{"compound": "TaNbS4", "system": "sheet", "method": "SevenNet-l3i5 (machine-learned potential)", "remark": "doubtful: the cell and its end members may not have kept one structure", "ΔE_mix vs. isostructural 2D TaS₂ and 2D NbS₂ [meV per atom]": -2.703}